When NiVBr6 (P-31m) is calculated with r²SCAN+U+rVV10, the magnetisation is 0.16 T.
When Zr₃Ir₂Sn₃ (P-62m) is calculated with r²SCAN, the bulk modulus is 138 GPa.
We ran r²SCAN+rVV10 on (NO)(SO₃Cl) (P2₁/c) and found that its nearest neighbours (N–O) is 1.08 Å, its nearest neighbours (S–O) is 1.44 Å and its nearest neighbours (S–Cl) is 2.12 Å.
We ran r²SCAN on Mn₃CAs (Cmcm) and found that its nearest neighbours (Mn–C) is 1.96 Å and its nearest neighbours (Mn–As) is 2.56 Å.